clean Co(0001) compared with amorphous SiO2 with an OH density of 4.1 nm⁻², initial uptake of MoCl5 after the inhibitor (dimethylamino)trimethylsilane (100 Pa; a layer with a one-molecule gap in each cell wherever it stays), P_prec = 10 Pa by transition-state theory on r2SCAN+rVV10 (no better than guessing on published processes) (remark: this method missed its lab check on sticking probabilities; first steps on ideal surfaces, not a film's selectivity; one patch of a glass that a learned potential made; the slab has a lower form; this approach missed its lab check on selectivity; uptake on Co(0001) is rough) => log10 of the uptake selectivity for Co(0001) over SiO2 (ratio of rates) at 250 °C 6.2